Simulation summary

r²SCAN gives orthorhombic TiAlO3 (titanium aluminum oxide) [Pnma] an average distance from Ti to its 6 nearest neighbors of 2.134 Å.